[HSEsol] O6SnTa2 (#8): net spin moment = 0.00 μ_B/atom
[r²SCAN+rVV10] TaV3O10 (P4/n), (102) surface: surface energy per unit area = 0.85 J/m^2
[r²SCAN] MnCoZn2 (I4/mmm): cell volume per atom = 12.8 Å3/atom
[anisotropic Eliashberg theory in PBEsol] C3Nb4O2 (#166): T_c (aniso. Eliashberg) = 17.7 K